First-principles data

Crystal, Space group, Case, Functional, Remark, Result
trigonal BaAlOsO6, P312, -, r²SCAN, -, ηQ(Al) 0.18
AuNb2Se4, P3m1, -, r²SCAN+rVV10, -, EFG Vzz (Au) -17.8 ×10²¹ V/m²; ηQ(Au) 0.00; magnitude of the Au quadrupole coupling constant 235 MHz; highest ν_NQR(Au) 118 MHz
monoclinic Rb2RhF8, C2/m, -, r²SCAN, -, net spin moment 0.1 μB/atom
monoclinic CuGaTe4Cl4, P21/c, -, r²SCAN+rVV10 shifted to the HSE06 gap, -, α_direct at λ = 589 nm 9.7 per μm
hexagonal TiFeAs, P-62m, -, r²SCAN, -, ΘCW -136 K
tetragonal CaIrPtGa2, P4/nmm, -, r²SCAN, -, magnitude of the Ir quadrupole coupling constant 292 MHz; highest ν_NQR(Ir) 146 MHz; EFG Vzz (Pt) 15.9 ×10²¹ V/m²; ηQ(Pt) 0.00
monoclinic Rb8I3Cl4, C2/m, -, HSE06, -, calculated band gap Eg 0.5 eV
orthorhombic BiVO4, Pbcn, "interstitial bismuth, growth conditions giving the lowest defect formation energy", r²SCAN with HSE06 band edges, -, formation energy with the Fermi level at midgap 0.65 eV
tetragonal Y2Pd3AuSn4, P-4m2, 197Au Mössbauer effect, r²SCAN, -, Au Mössbauer ΔEQ -0.42 mm/s; EFG Vzz (Au) -3.94 ×10²¹ V/m²; ηQ(Au) 0.00
trigonal SrMgAu2Ge2, P-3m1, -, r²SCAN, -, EFG Vzz (Au) 23.0 ×10²¹ V/m²; ηQ(Au) 0.00
orthorhombic LiPu2N3, Immm, -, r²SCAN, -, mean atomic volume 14 A^3/atom
orthorhombic CrNi5, Amm2, -, r²SCAN, -, saturation magnetization 0.53 T; P(EF) -68 %
tetragonal Co2ZnIn5, P42/m, -, r²SCAN+SOC, -, MAE/V -0.19 MJ/m³; magnetic anisotropy ΔE -0.094 meV per magnetic atom
monoclinic Sr2N2Br, C2/c, -, r²SCAN shifted to the HSE06 gap, -, refractive index at 589 nm 2.02
triclinic Hf7ZrO16, P-1, "interstitial oxygen, growth conditions giving the lowest defect formation energy", r²SCAN with HSE06 band edges, -, E_form at the VBM (q = +2) 1.17 eV
FePd5Se, P4/mmm, -, r²SCAN+SOC, -, orbital moment μL of Fe for spins parallel to the c axis 0.069 Bohr magnetons; m_orb(Fe) for M ∥ a 0.064 Bohr magnetons
HfAl4C4, P-3m1, -, r²SCAN+SOC, "The undoped crystal's own electrons and holes change the coefficient by 10 μV/K or more up to 10²¹ per cm³ at 300 K, up to 10²¹ at 600 K and up to 10²¹ at 900 K, and the second set's often at heavier doping and lower temperature too. Those values, of which some even have their sign reversed, hang on the overlap, and on giving electrons and holes the same relaxation time. r2SCAN can close a real gap", "thermopower S (undoped, a direction, 900 K) -2 μV/K; thermopower S (undoped, c direction, 300 K) -1 μV/K; thermopower S (undoped, c direction, 600 K) 26 μV/K; thermopower S (undoped, c direction, 900 K) 63 μV/K"
hexagonal Y3AuIn3Ge2, P-62m, 197Au Mössbauer effect, r²SCAN, -, Au Mössbauer ΔEQ -0.76 mm/s; EFG Vzz (Au) -7.20 ×10²¹ V/m²; ηQ(Au) 0.00
orthorhombic Cd2BeO3, Cmc21, vanadium atom occupying a cadmium lattice site, r²SCAN with HSE06 band edges, further charges may be stable, classical barrier for nonradiative hole capture in charge state +2 0.05 eV
Ca5Si2P, I4/mcm, -, r²SCAN, -, 3p-projected electron count per Si site in the occupied bands 4.1; occupied Si 3p band center relative to the valence band maximum -1.81 eV; 3p-projected electron count per P site in the occupied bands 4.9; occupied P 3p band center relative to the valence band maximum -2.47 eV
tetragonal Cs2HgSeBr6, I4/mmm, -, r²SCAN+rVV10 shifted to the HSE06 gap, -, α_direct at λ = 589 nm 14 per μm
orthorhombic Au2SnS3, Cmc21, 197Au Mössbauer effect, r²SCAN+rVV10, -, Au Mössbauer ΔEQ -5.15 mm/s; EFG Vzz (Au) -47.9 ×10²¹ V/m²; ηQ(Au) 0.29
tetragonal Ba7SrTi8O24, I4mm, "vacancy on the oxygen sublattice, on the 8d position, fractional coordinates 0.25, 0, 0.87", DD-RSH-CAM, "further charges may be stable; By its imaginary polar vibration the perfect crystal would distort at 0 K, and these numbers are for the undistorted form", transition level ε(2+/1+) measured down from the CBM 0.63 eV
monoclinic V2O5, Cc, "nitrogen atom occupying an oxygen lattice site, under growth conditions most conducive to the defect, on the 4a site at (0.33, 0.5, 0.32)", r²SCAN with HSE06 band edges, -, E_form at the VBM (q = +2) 0.36 eV
orthorhombic ScTiAu6, Pmm2, -, r²SCAN, -, Curie point Tc 62 K; mean-field ordering temperature 93 K; ΘCW 93 K
Pnma LaYO3 (100) on top of Ia-3d Y3Al5O12 (110), -, -, r²SCAN+rVV10, -, separation work 2.22 J m⁻²; interface dipole (ID) -0.38 eV
LaAu2Ga2Sn, P-3m1, -, r²SCAN, -, EFG Vzz (Au) 13.3 ×10²¹ V/m²; ηQ(Au) 0.00
AgZn2GaSe4, Pm, -, GW (G₀W₀@HSE06), -, calculated band gap Eg 1.1 eV
amorphous SiO2 with an IrTi overlayer, -, -, r²SCAN, a learned potential made the glass, ideal work of separation with unrelaxed surfaces 1.818 J m⁻²
Au (001)/LiGaO2 (100), -, -, r²SCAN+rVV10, this method failed a lab check: a work of adhesion's change between two substrates, "ideal work of separation (W_sep) 0.61 J m⁻²; min(W_sep, 2γ_metal) 0.61 J m⁻²; contact angle (CA) 124 °"
rhombohedral Zn5TeSe4, R3m, -, r²SCAN, -, polaron effective mass mp* (holes) 0.83 m_0
tetragonal ScIrCuSi2, I-4m2, -, r²SCAN, -, ηQ(Si) 0.75